Simulation summary

r²SCAN run on trigonal HfTi3C2 (P-3m1) finished: heat of formation = -0.69 eV atom⁻¹